crystal & space group & case & functional & energy separation from the CBM up to the lowest empty d state in one-shot GW on r2SCAN [eV] \\
\hline
trigonal BaMnTeO₆ & P312, trigonal & start: r²SCAN & spin-polarised G₀W₀@r2SCAN & 0.00 \\
orthorhombic YMoO₃ & Pnma, orthorhombic & start: r²SCAN & spin-polarised G₀W₀@r2SCAN & 0.00 \\
MnV2O5 & Cmcm & start: r²SCAN & spin-polarised G₀W₀@r2SCAN & 0.00 \\
calcite-type VBO3 & R-3c & start: r²SCAN & spin-polarised G₀W₀@r2SCAN & 0.00 \\